Sr2Cu2ZrS5 (C2/m); r2SCAN; EFG tensor eigenvalue Vzz for Sr: 4.97 ×10²¹ V/m²; EFG asymmetry parameter η at the Sr site: 0.37; Sr NQCC (absolute value): 36.7 MHz; frequency of the uppermost Sr NQR line: 6.05 MHz; EFG tensor eigenvalue Vzz for Cu: 2.07 ×10²¹ V/m²; EFG asymmetry parameter η at the Cu site: 0.26
Mg3RhIn3 (P6_3/mmc); r2SCAN; EFG tensor eigenvalue Vzz for In: -4.53 ×10²¹ V/m²; EFG asymmetry parameter η at the In site: 0.81; In NQCC (absolute value): 84.6 MHz; frequency of the uppermost In NQR line: 13.3 MHz
Ba4InBi8 (Pmm2); r2SCAN+rVV10; EFG tensor eigenvalue Vzz for In: 3.06 ×10²¹ V/m²; EFG asymmetry parameter η at the In site: 0.85; In NQCC (absolute value): 57.1 MHz; frequency of the uppermost In NQR line: 8.93 MHz
Rh2TiIn (I4/mmm); r2SCAN; EFG tensor eigenvalue Vzz for In: -0.89 ×10²¹ V/m²; EFG asymmetry parameter η at the In site: 0.00; In NQCC (absolute value): 16.6 MHz; frequency of the uppermost In NQR line: 2.76 MHz